Computed values

At the r2SCAN+SOC level, an As substitutional on Ge in orthorhombic Ba5Ge2Bi (space group Fmmm) (1 in 8) (remark: doubtful: it includes the strain energy of another functional's geometry) shows a ΔE_sub of -1.49 eV.